Calculated properties

According to MACE-MPA-0 (machine-learned potential), Nb2S2SeTe [#156] (P3m1 ordered phase, 27% dissimilar pairs) (remark: doubtful: it includes the strain energy of another functional's geometry) has an E_rel (reference: P3m1 ordering, 23% unlike pairs) of -9.047 meV/atom. According to PBEsol, GeN4Sn2 [#11] (uniaxial strain ∥ [001]: +2%) has a d_max from N to its first coordination shell of 2.069 Å and a mean transverse strain ε_trans of -0.693 %. At the rigid-ion Morse (force field) level, Li2TiSiO5 [P4/nmm] (-0.75% biaxial strain in the (001) plane) (remark: doubtful: it relaxed to a cell whose proportions differ from the given one's by over 8%) shows a mean atomic volume of 10 A^3/atom. At the PBEsol level, RuTeTi [#216] shows a calculated band gap Eg of 0.7 eV.